Computed values

PET-OMat-S (machine-learned potential) gives tungsten molybdenum nitride (WMo3N2) in No. 44 (+1.5% biaxial strain in the (001) plane) a ΔE vs. the undeformed cell of 8.623 meV atom⁻¹ and a half-trace of the in-plane stress tensor (compression negative) of 7.278 GPa. GGA-PBE gives KNbO2S in No. 99 (+1.5% biaxial strain in the (001) plane) a ΔE vs. the undeformed cell of 4.636 meV atom⁻¹ and a half-trace of the in-plane stress tensor (compression negative) of 2.678 GPa. GFN1-xTB (tight binding) gives AuCu5I6 in P3m1 (+1% biaxial strain in the (11-20) plane) a ΔE vs. the undeformed cell of 1.417 meV atom⁻¹ and a half-trace of the in-plane stress tensor (compression negative) of 0.741 GPa. GGA-PBE predicts that ScPb2TaO6 in Pmm2 (-2% uniaxial strain along [001]) has a ΔE vs. the undeformed cell of 1.295 meV atom⁻¹ and a stress along the uniaxial loading direction (positive for tension) of -1.374 GPa. MACE-MPA-0 (machine-learned potential) predicts that chromium cobalt nickel boride (CrCoNi2B4) in No. 6 (+1.5% biaxial strain in the (001) plane) has a ΔE vs. the undeformed cell of 4.098 meV atom⁻¹ and a half-trace of the in-plane stress tensor (compression negative) of 5.368 GPa. GFN1-xTB (tight binding) predicts that CuPt-ordered In2PAs in No. 160 (+1% uniaxial strain along [0001]) has a ΔE vs. the undeformed cell of 0.598 meV atom⁻¹ and a stress along the uniaxial loading direction (positive for tension) of 0.706 GPa. PET-OMAD-S+D3(BJ) (machine-learned potential) predicts that indium gallium aluminum arsenide (InGa2AlAs4) in No. 115 (-3.6% uniaxial strain along [100], other dimensions held) has a ΔE vs. the undeformed cell of 11.67 meV atom⁻¹ and a stress along the uniaxial loading direction (positive for tension) of -4.596 GPa. MACE-MPA-0 (machine-learned potential) gives Co3NiFe4 in Im-3m (-4.5% uniaxial strain along [001]) a ΔE vs. the undeformed cell of 10.64 meV atom⁻¹ and a stress along the uniaxial loading direction (positive for tension) of -6.725 GPa. PET-OMat-S (machine-learned potential) predicts that CaFeSi2O6 in C2/c (-0.75% uniaxial strain along [001]) has a ΔE vs. the undeformed cell of 0.254 meV atom⁻¹ and a stress along the uniaxial loading direction (positive for tension) of -0.921 GPa. rev-vdW-DF2 predicts that tin cadmium oxide (SnCdO2) in No. 8 (-0.5% biaxial strain in the (010) plane) has a ΔE vs. the undeformed cell of 0.197 meV atom⁻¹ and a half-trace of the in-plane stress tensor (compression negative) of -0.458 GPa. LDA predicts that indium gallium phosphide (InGaP2) in No. 156 (+1.6% uniaxial strain along [0001]) has a ΔE vs. the undeformed cell of 2.589 meV atom⁻¹ and a stress along the uniaxial loading direction (positive for tension) of 2.401 GPa. CHGNet 0.3.0 (machine-learned potential) gives hafnium zirconium oxide (HfZrO4) in No. 7 (-2.4% biaxial strain in the (001) plane) a ΔE vs. the undeformed cell of 14.48 meV atom⁻¹ and a half-trace of the in-plane stress tensor (compression negative) of -8.373 GPa.